Simulation summary

The (100) surface of Ga6P3Sb2As in C2 (6.1 Å film) was studied in PBE, where its E_surf equals 0.53 J m-2.
Within WC, the (100) face of epsilon-dititanium nitride in P42/mnm, #136 (5.0 Å thick) is found to have a near-Fermi-level density of states (DOS, window half-width ≈ 0.2 eV) of 1.508 states/eV per atom.
Within PBE, the (100) surface of MnP-type NiSi in Pnma (5.1 Å film) is found to have a near-Fermi-level density of states (DOS, window half-width ≈ 0.2 eV) of 0.735 states/eV per atom.
Zr4CN3 in Pm-3m, #221 was studied in rVV10 (remark: doubtful), where its near-Fermi-level density of states (DOS, window half-width ≈ 0.4 eV) equals 0.301 states/eV per atom.